## α-cristobalite SiO2(101) with 4.9 Q3 silanols (single Si-OH) per nm², reaction O-GaMe2* + H2O + H2O → O-GaMe(OH)* + CH4 + H2O (co-reactant's ligand exchange; following O-H* + GaMe3 → O-GaMe2* + CH4; the grafted Ga is bonded to one O and one OH of the surface), 1.63 nm² cell
RPBE//r2SCAN+rVV10 results
remark: not checked against measurements
E_coads of both molecules before reaction, negative = bound: -0.89 eV
energy change on going from the separated reactants to the separated products: -1.13 eV
energy of the adsorbed products relative to the separated reactants, before desorption: -1.45 eV
energy cost of releasing both volatile products from the surface into the gas phase: 0.33 eV

## a-InGaZnO4 model prepared by cooling at 270 K/ps, In atom (bonded to 6 O at 2.07 to 2.42 Å), defect-free, quenched sample 3
HSE06 on r2SCAN geometries results
remark: such values missed their lab check, which had only other elements; a learned potential made the glass
nuclear quadrupole interaction constant C_Q(¹¹⁵In): 238 MHz